formula	case	method	molecular dipole moment [D]	HOMO level [eV]	calculated E_LUMO − E_HOMO [eV]	E_ZPE [kJ mol⁻¹]	molar entropy under standard conditions of pressure, 298 K [J/(mol K)]	harmonic vibrational frequency of the most intense IR band [cm⁻¹]
gaseous Mo(PhEt)(CO)3	PhEt: ethylbenzene	PBE0-D3(BJ)	6.27	-6.01	4.64	484.1	511	2023